DFT results

With OFR2, we obtain for a Va_Nb⁰ center (next to 4 C and 2 N) in tetragonal Nb3TiC2N2 (I4/mmm) (32-atom supercell, elemental reference states) (remark: doubtful: it includes the strain energy of another functional's geometry) a formation energy of 3.3 eV. With DFT (r2SCAN), we obtain for the orthorhombic Ag3SiTe4 (010) surface (Pmn21) (7.6 Å thick film) an average nearest-neighbor distance ⟨dNN⟩ of 2.613 angstrom, a distance between the top and bottom atomic planes of the slab of 5.730 angstrom and a minimum nearest-neighbour distance of 2.529 angstrom. With DFT (LDA), we obtain for a Si_N center (site 3 of 6) in monoclinic Al2In2N3Sb (Pm) (1 out of 12) (remark: doubtful: it includes the strain energy of another functional's geometry) a substitution energy E_sub of 3.8 eV. With DFT (r2SCAN), we obtain for the hexagonal SnPtCa (10-10) surface (P-62m) (6.4 Å thick film) a density of states N(E) averaged over approximately EF ± 0.2 eV of 0.430 states/eV per atom. With DFT (r2SCAN), we obtain for a Bi_Ti center in trigonal MoTiSi3C5 (P3m1) (1 out of 4) a density of states N(E) averaged over approximately EF ± 0.4 eV of 0.275 states/eV per atom. With PET-OMat-S (machine-learned potential), we obtain for tetragonal ordered MnFe2Mg0.5Zn0.5N (I4/mmm) an E_f of -0.2 eV atom⁻¹. With DFT (r2SCAN), we obtain for the (001) surface of SrAg2AlSe4 (I222) (7.8 Å film) a density of states N(E) averaged over approximately EF ± 0.2 eV of 0.496 states/eV per atom. Calculations on monoclinic ordered Al0.625Ga0.375P0.5As0.5 (Cm) with GFN1-xTB (tight binding) yield a G_Hill of 23.30 GPa, a Hill Young's modulus EH of 60.37 GPa, a maximum phonon frequency at Γ (simulation cell) of 389.5 1/cm, a ν (Hill average) of 0.295, a theoretical Vickers hardness (Hv, empirical model) of 3.519 GPa and a longitudinal acoustic velocity (polycrystalline average) of 4.859 km s⁻¹. Calculations on the monoclinic Pb4MgSe5 (100) surface (C2/m) (12.2 Å thick film) with optPBE-vdW yield an E_vac − E_VBM of 4.6 eV. With TM, we obtain for rhombohedral AuCoRh2La6 (R3) a density of states N(E) averaged over approximately EF ± 0.4 eV of 0.880 states/eV per atom. With DFT (r2SCAN), we obtain for a Va_Si⁰ center (site 3 of 6) in trigonal ordered Sn0.3125Ge0.3125Si0.375 (P3m1) (48-atom supercell, elemental reference states) (remark: doubtful) a formation energy of -0.6 eV. With DFT (r2SCAN), we obtain for tetragonal AgRh4La2As3 (P-4m2) a density of states N(E) averaged over approximately EF ± 0.4 eV of 0.515 states/eV per atom. Calculations on a neutral Ni-on-Cu antisite (next to 4 Al, 6 Cu and 2 Ni) in NiCu5Al2 (P4/mmm) (32-atom cell, from the pure elements) with BLYP (remark: doubtful: it includes the strain energy of another functional's geometry) yield a formation energy of -0.4 eV. Calculations on Sc3Ga3Al2N8 (Cmm2) with hybrid DFT (HSE06) yield a calculated maximum bandgap in the neighbourhood of the Fermi energy of 3.711 eV and a calculated energy gap between occupied and unoccupied states of 3.711 eV. Calculations on the monoclinic VTiO4 (010) surface (P21/m) (3.7 Å thick film) with DFT-PBEsol yield an electron affinity of 4.6 eV. With DFT (r2SCAN), we obtain for the monoclinic SrSO3 (010) surface (P21/m) (7.9 Å thick film) a surface energy of 0.7 J m-2.